Simulation summary

Q: What does PET-OMat-S (machine-learned potential) give for a neutral Ga vacancy defect (site 3 of 3) in In₂Ga₃Al₂Sb₇ [No. 44] (28-atom simulation cell, with respect to the elemental phases)?
A: The defect formation energy is 2.2 eV.

Task: estimate the r2SCAN+SOC result for Mg₈La(110) [No. 139] (13.6 Å thick layer).
Answer: computed band gap 0.0 eV

Q: What does DFT-r2SCAN give for ZrMoO₄ [No. 141]?
A: The energy of formation is -2.8 eV/atom.

Q: What does HISS give for Mg₅Zn(101̄0) [No. 155] (9.2 Å thick layer)?
A: The work function is 3.7 eV.